Simulation summary

4H-silicon carbide (P63mc, No. 186), vacancy–vacancy complex (V_C–V_C), 4H polytype, charge +1, spin 1/2, on the hexagonal site of C and the quasi-cubic site of C, about Cs symmetry, nucleus: Si with 4 C at 1.88 to 1.90 Å, 3.05 Å from the atom with the most spin, mean of 2 alike by r2SCAN on HSE06 geometries → spin-up minus spin-down electron count in the atom's Voronoi cell 0.015 electrons
silicon (Si), single vacancy (V_Si), charge -1, spin 1/2, about C2v symmetry, nucleus: Si with 4 Si at 2.36 to 2.38 Å, 4.05 Å from the atom with the most spin, mean of 2 alike by PBEsol on HSE06 geometries (remark: not the lowest state that a search found; the ground state is unsure) → spin-up minus spin-down electron count in the atom's Voronoi cell 0.026 electrons
beta-silicon nitride, Ti–H complex (Ti_Si–H_i), charge -2, spin 1/2, about Cs symmetry, nucleus: Si with 4 N at 1.67 to 1.82 Å and 1 H at 1.75 Å, 2.84 Å from the atom with the most spin, mean of 2 alike by r2SCAN on HSE06 geometries → spin-up minus spin-down electron count in the atom's Voronoi cell 0.005 electrons
α-quartz silica (P3221, No. 154), Si-site Nb (Nb_Si), charge 0, spin 1/2, about C2 symmetry, nucleus: Si with 4 O at 1.61 Å, 3.22 Å from the atom with the most spin, mean of 2 alike by DD-PBE0 on HSE06 geometries → spin-up minus spin-down electron count in the atom's Voronoi cell 0.002 electrons
baddeleyite-type hafnium oxide, Hf-site B (B_Hf), charge 0, spin 1/2, about C1 symmetry, nucleus: Hf with 7 O at 2.03 to 2.25 Å, 4.22 Å from the atom with the most spin by PBEsol on HSE06 geometries → spin-up minus spin-down electron count in the atom's Voronoi cell 0.009 electrons